## gaseous MgI(OH), name: hydroxoiodomagnesium
B2GP-PLYP-D3(BJ)//ωB97X-D3(BJ) results
remark: not checked against measurements
vertical ionisation energy (VIE): 9.71 eV
adiabatic IP: 9.44 eV
EA_v: 0.22 eV
electron affinity E(optimized neutral) − E(optimized anion): 0.80 eV
VDE (anion): 1.65 eV

## gaseous MnF, name: manganese monofluoride
ωB97M-V//ωB97X-D3(BJ) results
remark: not checked against measurements
vertical ionisation energy (VIE): 8.04 eV
adiabatic IP: 7.92 eV
EA_v: 1.30 eV
electron affinity E(optimized neutral) − E(optimized anion): 1.33 eV
VDE (anion): 1.37 eV

## gaseous GeBr3I, name: tribromoiodogermane
B2GP-PLYP-D3(BJ)//ωB97X-D3(BJ) results
vertical ionisation energy (VIE): 9.99 eV

## gaseous CoHF2, name: difluorohydridocobalt
B2GP-PLYP-D3(BJ)//ωB97X-D3(BJ) results
remark: not checked against measurements; spin-contaminated
vertical ionisation energy (VIE): 11.32 eV
IE_ad (rearranged cation structure): 7.71 eV
EA_v: 2.03 eV
electron affinity E(optimized neutral) − E(optimized anion): 3.15 eV

## gaseous SnF(NH2), name: amidofluorotin
B2GP-PLYP-D3(BJ)//ωB97X-D3(BJ) results
remark: not checked against measurements
vertical ionisation energy (VIE): 9.82 eV
adiabatic IP: 9.04 eV
EA_v: 0.19 eV
electron affinity E(optimized neutral) − E(optimized anion): 0.51 eV
VDE (anion): 1.04 eV

## gaseous [AlBr3]2, name: aluminium tribromide dimer
ωB97M-V//ωB97X-D3(BJ) results
vertical ionisation energy (VIE): 10.74 eV
adiabatic IP: 9.64 eV

## gaseous SbPhCl2, name: dichloro(phenyl)antimony
PBE0-D3(BJ)//ωB97X-D3(BJ) results
remark: not checked against measurements
vertical ionisation energy (VIE): 9.24 eV
adiabatic IP: 8.82 eV
EA_v: 0.50 eV
electron affinity E(optimized neutral) − E(optimized anion): 1.75 eV
VDE (anion): 3.26 eV

## gaseous MoBr2(CO)4, name: dibromotetracarbonylmolybdenum
r2SCAN-D4//ωB97X-D3(BJ) results
remark: not checked against measurements
vertical ionisation energy (VIE): 8.09 eV
adiabatic IP: 8.07 eV
EA_v: 2.50 eV
electron affinity E(optimized neutral) − E(optimized anion): 3.38 eV
VDE (anion): 3.82 eV

## gaseous SiHClI, name: chloroiodosilyl radical
PBE0-D3(BJ)//ωB97X-D3(BJ) results
remark: not checked against measurements
vertical ionisation energy (VIE): 8.55 eV
EA_v: 1.60 eV
electron affinity E(optimized neutral) − E(optimized anion): 2.47 eV
VDE (anion): 3.07 eV

## gaseous Zr(NMe2)(OH)2, name: (dimethylamido)dihydroxozirconium
CCSD(T)//ωB97X-D3(BJ) results
remark: not checked against measurements
vertical ionisation energy (VIE): 5.98 eV
adiabatic IP: 5.90 eV
EA_v: 0.27 eV

## gaseous Sn(OH)(Me-amd), name: (N,N'-dimethylacetamidinato)(hydroxo)tin
ωB97M-V//ωB97X-D3(BJ) results
remark: not checked against measurements
vertical ionisation energy (VIE): 7.93 eV
adiabatic IP: 7.43 eV
adiabatic electron affinity EA_ad (anion undergoes rearrangement): 0.21 eV
vertical detachment energy of the rearranged anion: 1.30 eV

## gaseous PtO(OH), name: hydroxooxoplatinum
B2GP-PLYP-D3(BJ)//ωB97X-D3(BJ) results
remark: not checked against measurements; spin-contaminated
vertical ionisation energy (VIE): 10.72 eV
EA_v: 2.52 eV
electron affinity E(optimized neutral) − E(optimized anion): 2.98 eV

## gaseous BCl2(acac), name: (acetylacetonato)dichloroborane
ωB97M-V//ωB97X-D3(BJ) results
remark: not checked against measurements
vertical ionisation energy (VIE): 9.83 eV
adiabatic IP: 9.26 eV
EA_v: 0.91 eV
electron affinity E(optimized neutral) − E(optimized anion): 1.36 eV
VDE (anion): 1.69 eV

## gaseous BFBr, name: bromofluoroboron
r2SCAN-D4//ωB97X-D3(BJ) results
remark: not checked against measurements
vertical ionisation energy (VIE): 9.35 eV
EA_v: 0.63 eV
electron affinity E(optimized neutral) − E(optimized anion): 1.38 eV
VDE (anion): 2.79 eV

## gaseous MoMe2, name: dimethylmolybdenum
CCSD(T)//ωB97X-D3(BJ) results
remark: not checked against measurements
vertical ionisation energy (VIE): 7.55 eV
adiabatic IP: 7.49 eV
EA_v: 0.47 eV

## gaseous W(CO)3(PH3), name: tricarbonyl(phosphine)tungsten
B2GP-PLYP-D3(BJ)//ωB97X-D3(BJ) results
remark: not checked against measurements
vertical ionisation energy (VIE): 7.79 eV
adiabatic IP: 7.66 eV
EA_v: 1.39 eV
electron affinity E(optimized neutral) − E(optimized anion): 1.54 eV
VDE (anion): 1.59 eV

## gaseous ZnH(SiMe3), name: hydrido(trimethylsilyl)zinc
ωB97M-V//ωB97X-D3(BJ) results
remark: not checked against measurements
vertical ionisation energy (VIE): 8.61 eV
adiabatic IP: 7.99 eV

## gaseous ReO(OMe), name: methoxooxorhenium
r2SCAN-D4//ωB97X-D3(BJ) results
remark: not checked against measurements
vertical ionisation energy (VIE): 7.90 eV
adiabatic IP: 7.84 eV
EA_v: 1.34 eV
electron affinity E(optimized neutral) − E(optimized anion): 1.54 eV
VDE (anion): 1.79 eV

## gaseous Ni(OMe), name: methoxonickel
r2SCAN-D4//ωB97X-D3(BJ) results
remark: not checked against measurements
vertical ionisation energy (VIE): 7.82 eV
adiabatic IP: 7.70 eV
EA_v: 1.13 eV

## gaseous GaHI, name: hydridoiodogallium
CCSD(T)//ωB97X-D3(BJ) results
remark: not checked against measurements
vertical ionisation energy (VIE): 8.03 eV
adiabatic IP: 7.15 eV
electron affinity E(optimized neutral) − E(optimized anion): 2.22 eV

## gaseous SiMe(NC4H8), name: methyl(pyrrolidino)silicon
r2SCAN-D4//ωB97X-D3(BJ) results
remark: not checked against measurements
vertical ionisation energy (VIE): 7.57 eV
adiabatic IP: 7.17 eV

## gaseous Ga(AsH3), name: (arsine)gallium
r2SCAN-D4//ωB97X-D3(BJ) results
remark: not checked against measurements
vertical ionisation energy (VIE): 5.67 eV
adiabatic IP: 5.59 eV
EA_v: 0.42 eV
electron affinity E(optimized neutral) − E(optimized anion): 0.60 eV
VDE (anion): 0.61 eV

## gaseous SeHBr, name: bromohydridoselenium
B2GP-PLYP-D3(BJ)//ωB97X-D3(BJ) results
remark: not checked against measurements
vertical ionisation energy (VIE): 9.26 eV
adiabatic IP: 9.20 eV
EA_v: 0.60 eV
electron affinity E(optimized neutral) − E(optimized anion): 1.83 eV

## gaseous Ir(OH)2, name: dihydroxoiridium
B2GP-PLYP-D3(BJ)//ωB97X-D3(BJ) results
remark: not checked against measurements; a ground state's spin is unsure; spin-contaminated
vertical ionisation energy (VIE): 9.03 eV